Compound, Symmetry, Case, Theory, Remark, Result
reaction MoO(Cp)* → Mo(Cp)* + O* on Mo(111), -, -, harmonic transition-state theory on r2SCAN+rVV10//rev-vdW-DF2, the same calculation in rev-vdW-DF2 missed its lab check on barriers, "log10(kf/s⁻¹) at 200 °C 5.3; log10(kf/s⁻¹) at 300 °C 6.7; log10(kf/s⁻¹) at 400 °C 7.8; log10 of the reverse rate constant in s⁻¹ at 300 °C, per site at unit coverages 4.0"
4H-silicon carbide, "P63mc, No. 186", "O_i-B_C, 4H polytype, charge -1, Cs symmetry, local vibrational mode: the 2nd highest of 2", RPBE at r2SCAN's lattice, may lie within the host's longitudinal optical band, harm. freq. 962 cm^-1
one Ga atom on free-standing pristine monolayer 1H-WS2, -, "where it lands, in a periodic sheet of 81 atoms", HSE06+rVV10 on r2SCAN+rVV10 geometries, the spin state depends on the k-mesh, HOMO energy relative to the vacuum level on the atom's side -3.75 eV; E_LUMO − E_vac (atom side) -3.50 eV
TaC (amorphous), -, rapidly cooled from the liquid state, PBEsol, some light atoms bonded to each other; a learned potential made the glass, min. C–C NN distance 1.33 Å; d_min(C–Ta) 1.99 Å; min. Ta–Ta NN distance 2.68 Å
isolated system of one neutral potassium atom and one neutral cobalt atom, -, "spin-polarized (unrestricted), lowest state found", scalar-relativistic LDA, unlike r2SCAN's, difference between the numbers of majority- and minority-spin electrons at 0.5 Å 0.00; difference between the numbers of majority- and minority-spin electrons at 1.6 Å 0.00
ordered inverse spinel zinc orthostannate, "P4122, No. 91", "Pb_Zn center, Wyckoff position 4c, 4-fold coordinated by O, mean distance 1.99 Å, elemental reservoirs", rev-vdW-DF2 with HSE06 band edges, not checked against measurements, formation energy (EF = Eg/2) 1.60 eV; equilibrium charge state for a mid-gap Fermi level 1 e
Rh(CO)2 + Cl⁻ channel of DEA to gaseous RhCl(CO)2, -, -, B2GP-PLYP-D3(BJ)//ωB97X-D3(BJ), not checked against measurements, thermodynamic energy threshold E_thr at 0 K 0.14 eV
bare (110) face of tungsten, -, "reaction Mo(CO)6 → Mo(CO)5* + CO* at a full inhibitor layer of trimethylamine (bound by NMe3 → C3H8N* + ½ H2; 3.4 per nm²), A = 1.48 nm², P = 10 Pa", transition-state theory on optB88-vdW//r2SCAN+rVV10, "not checked against measurements; from a constrained structure, not a true saddle; other bonds change too; the inhibitors move aside, over an unknown barrier; the top may be a constrained point on the way into the layer; with estimated vibrations", "log10(r_net / s⁻¹) per site at 150 °C, competing reactions neglected -7.0; log10(r_net / s⁻¹) per site at 250 °C, competing reactions neglected -6.1; log10(r_net / s⁻¹) per site at 350 °C, competing reactions neglected -5.4"
diamond cubic silicon, -, "Ti_Si center, charge q = 0, n_def = 1×10²⁰ cm⁻³", HSE06 (partly with r2SCAN force constants) + T-matrix and Boltzmann transport, "the same calculation in r2SCAN missed its lab check; from a small supercell, whose images affect the defect strongly", phonon thermal conductivity at 200 K 112 W m-1 K-1; phonon thermal conductivity at 400 K 61.7 W m-1 K-1; phonon thermal conductivity at 600 K 43.8 W m-1 K-1
amorphous In-Ga mixed oxide with a molar In-to-Ga ratio of 3:1, -, "In atom (with a share of the trapped electrons; neighbours O at 2.13, 2.21, 2.29 and 2.49 Å; nearest metal In at 2.88 Å; 2.21 Å from the defect) at an O vacancy (charge 0; the missing O was bonded to 3 In and 1 Ga; nearest metals In at 1.9 Å, In at 2.2 Å, In at 2.5 Å, Ga at 3.1 Å and Ga at 3.5 Å)", r2SCAN ΔSCF, not checked against measurements; a learned potential made the glass; it may ionize in a larger cell; includes a lasting rearrangement of the glass, In 3d core-level binding energy shift relative to the In average in the defect-free film -0.44 eV
amorphous SiO2 with 4.1 OH/nm², -, "reaction O-H* + Hf(OtBu)4 → O-Hf(OtBu)3* + tBuOH (Hf(OtBu)4 = tetrakis(tert-butoxo)hafnium) at a full inhibitor layer of acetic acid (bound by AcOH + OH* → C2H3O2* + H2O; 3.4 per nm²), less one molecule per cell,, lateral cell area: 1.45 nm²", r2SCAN+rVV10, an unconfirmed saddle; one patch of a glass that a learned potential made; the slab has a lower form, d_short(H-O) of the reacting pairs at the TS 1.13 Å; longer active H-O distance in the transition state 1.30 Å; d_short(Hf-O) of the reacting pairs at the TS 2.12 Å; longer active Hf-O distance in the transition state 2.46 Å
O vacancy with added 2 Cl near the interface of amorphous SiO2 on amorphous InGaZnO4 (model 2), -, "1.2 Å deep in a-InGaZnO4, measured from interface 1", TASK, one site in one model; one charge is only metastable; includes a wider rearrangement of the stack; the same calculation in HSE06 missed its lab check, +1/0 trap level above the valence band edge of amorphous InGaZnO4 -0.58 eV
aqueous species Au(C2O4)(H2O)⁻, -, "linear, singlet, ligand bound by 1 carboxyl O; ligand, in any protonation state: oxalate", B3LYP-D4/C-PCM with no outer waters, -, distance from the Au center to the coordinated carboxyl oxygen 2.030 Å; Au–O(water) bond distance 2.091 Å
the gas-phase dissociative electron attachment e⁻ + SnF4(OMe2) → SnF4⁻ + Me2O, -, -, PBE0-D3(BJ)//ωB97X-D3(BJ), not checked against measurements, thermodynamic energy threshold E_thr at 0 K -1.66 eV
"Y/Nb co-substituted Hf0.5Zr0.5O2 (monoclinic, P21/c) with cation fractions of 12.5% and 12.5%, respectively", -, "stress-free, Hf12Zr12Y4Nb4O64 SQS supercell, one configuration", HSE06, -, "tr(ε^S)/3 (static, relative) 19.7; smallest principal static relative permittivity, strain-clamped 16.2; intermediate principal component of the static permittivity tensor (clamped) 20.3; highest principal static relative permittivity at constant strain 22.6"
the gas-phase ion-pair formation e⁻ + InMe2(OSiMe3) → InMe(OSiMe3)⁺ + CH3⁻ + e⁻, -, -, PBE0-D3(BJ)//ωB97X-D3(BJ), not checked against measurements, thermodynamic energy threshold E_thr at 0 K 9.00 eV
H3PO4 attack on the germanium model cluster GeH2(GeH3)-GeH3 with Ge–Ge bond rupture in aqueous solution, -, "3 more waters included explicitly, 1 mol dm⁻³ etchant, proceeds directly with no adduct", ωB97M-V/SMD//B3LYP-D4, "this method missed its lab check; in ωB97M-V/SMD it lies below a neighboring minimum, so is no barrier from that side", Gibbs free energy change from the isolated reactants to the second transition state (hydrogen transfer) at 25 °C 152.6 kJ mol⁻¹
reaction Ru(C6H6)(chd)* → Ru(chd)* + C6H6* on Ru(0001) precovered with 7.5 H per nm², -, "1.59 nm² cell, chd: 1,3-cyclohexadiene", rev-vdW-DF2, "this method missed its lab check on clean surfaces' barriers; the path may rise further; only an estimate, as no saddle converged", "intrinsic activation energy of the surface step, from the adsorbed reactant 0.98 eV"
amorphous InGaZnO4 of low density (5.53 g/cm³), -, "O atom (bonded to 1 In and 3 Zn; 3.95 Å from the defect) at interstitial H (charge -1; as a hydroxyl; nearest metals Zn at 2.4 Å, Zn at 2.4 Å, Ga at 2.5 Å, In at 2.9 Å and Ga at 2.9 Å)", LAK on r2SCAN geometries, "such values missed their lab check; a learned potential made the glass; metals trap two of the electrons, and in HSE06 such forms are almost never as stable as charge +1; includes a lasting rearrangement of the glass; the sign means little, as η is near 1", ¹⁷O NMR quadrupolar coupling parameter C_Q 2.20 MHz
methylated silica glass (SiCOH) with three Si atoms per methyl group (simulation cell Si30C10O55H30), -, "reaction Si-O + NH3 → Si-NH2 + H-O of one molecule with one Si-O bond, one scissile bond of 1.62 Å selected for a low-lying transition state, with 4 O around the target Si and 2 Si around the leaving O, whose other bond is at 122° to it", rev-vdW-DF2 on r2SCAN+rVV10 geometries, the same calculation in r2SCAN+rVV10 missed its lab check on reaction energies; the glass is a bond-switching model, "net reaction energy E_rxn (reference: molecule in vacuum and empty glass matrix, negative values favorable) 0.22 eV"
gas-phase dissociative ionization e⁻ + SbEtCl2 → SbEtCl + Cl⁺ + 2 e⁻, -, -, ωB97M-V//ωB97X-D3(BJ), not checked against measurements, thermodynamic energy threshold E_thr at 0 K 16.45 eV
amorphous Al2O3 with 7.2 OH/nm², -, "tricarbonyl(cycloheptatriene)molybdenum adsorbed on a full inhibitor layer of (dimethylamino)trimethylsilane (bound by SiMe3(NMe2) + H* → SiC3H9* + C2H7N; 2.7 per nm²), less one molecule per cell,, A = 1.11 nm², P = 10 Pa", transition-state theory on r2SCAN+rVV10, not checked against measurements; one patch of a glass that a learned potential made; the slab has a lower form; with estimated vibrations, "log10(θ) at adsorption-desorption equilibrium for the intact molecule, 250 °C, reactions ignored -6.3"
amorphous Si3N4 with 4.3 NH2 and 4.3 NH per 100 Å² of surface, -, "reaction N-H* + MoCl5 → N-MoCl4* + HCl at a full inhibitor layer of acetylacetone (enol) (bound by Hacac + NH2* → C5H7O2* + NH3; 3.4 per nm²), A = 1.16 nm², P = 10 Pa", transition-state theory on optB88-vdW//r2SCAN+rVV10, "not checked against measurements; from a constrained structure, not a true saddle; its edge-sharing tetrahedra may be unusually reactive; one patch of a glass that a learned potential made; the final products' energy is unknown; the slab has a lower form; with estimated vibrations", "log10(r_net / s⁻¹) per site at 250 °C, competing reactions neglected -48.2; log10(r_net / s⁻¹) per site at 400 °C, competing reactions neglected -37.8; log10(r_net / s⁻¹) per site at 550 °C, competing reactions neglected -31.3"
polar dissociation of an isolated Mo(O2CH)3 molecule to Mo(O2CH)2⁺ and O2CH⁻ by electron impact, -, -, PBE0-D3(BJ)//ωB97X-D3(BJ), not checked against measurements, thermodynamic energy threshold E_thr at 0 K 8.53 eV